First-principles data

harmonic transition-state theory on r²SCAN+rVV10//rev-vdW-DF2 predicts that the dissociation of adsorbed MoOCl3 into adsorbed MoOCl2 and Cl on Mo(110) (remark: the same calculation in rev-vdW-DF2 missed its lab check on barriers; it probably has a faster way to split) has a log10 of the forward rate constant in s⁻¹ (200 °C) of 9.9, a log10 of the forward rate constant in s⁻¹ (300 °C) of 10.3, a log10 of the forward rate constant in s⁻¹ (400 °C) of 10.6, a log10 of the backward rate constant in s⁻¹ (300 °C, per site at unit coverages) of 7.7 and a log10 of the reaction probability per collision from the gas (300 °C) of 0.0. harmonic transition-state theory on optB88-vdW//rev-vdW-DF2 predicts that the reaction CNC(CH3)NC* → CH3CNC* + CN* on Ru(10-15) (remark: the same calculation in rev-vdW-DF2 missed its lab check on barriers) has a log10 of the forward rate constant in s⁻¹ (200 °C) of 7.4, a log10 of the forward rate constant in s⁻¹ (300 °C) of 8.4, a log10 of the forward rate constant in s⁻¹ (400 °C) of 9.2 and a log10 of the backward rate constant in s⁻¹ (300 °C, per site at unit coverages) of 1.7. harmonic transition-state theory on RPBE//rev-vdW-DF2 gives the dissociation of adsorbed CH4 into adsorbed CH3 and H on Rh(211) (remark: the reactant is unbound in this method, so this means little) a log10 of the forward rate constant in s⁻¹ (200 °C) of 7.3, a log10 of the forward rate constant in s⁻¹ (300 °C) of 8.1 and a log10 of the forward rate constant in s⁻¹ (400 °C) of 8.7.